Simulation summary

HSE06 hybrid DFT predicts that an As dangling bond with one As, one Ga and one In back-bond near the Al2O3/As-terminated In0.5Ga0.5As(001) interface (1.4 Å into the In0.5Ga0.5As from interface 2, the lower As-terminated (001) face of In0.5Ga0.5As against Al2O3, total charge 0, reaction: among the atoms of As-H + HCl, a step that breaks As-H, As-H and Ga-As and forms As-As and H-H) (remark: one path at one site in one model; not checked against measurements) has an E_rel of the initial state (ref. charge-neutral passivated site alone and free HCl) of -0.52 eV and a ΔE of the final state (reference: passivated site alone at q = 0 and free HCl) of 0.54 eV.